Calculated properties

Q: What does r2SCAN+rVV10 give for WNbS₄ (P6̄m2)?
A: The DOS within ~0.2 eV of EF is 0.406 states/eV per atom.